Computed values

We ran optB88-vdW//r2SCAN+rVV10 on tricarbonyl(trimethylenemethane)ruthenium adsorbed on a full inhibitor layer of aniline (bound by aniline → C6H6N* + H*; 1.4 per nm²), less one molecule per cell, on dried a-SiO₂ substrate with strained Si exposed at the surface and free OH at 1.4 groups/nm² (1.45 nm² of surface per supercell) (remark: not checked against measurements; one patch of a glass that a learned potential made; the slab has a lower form) and found that its molecular adsorption energy (negative if bound) is -0.84 eV.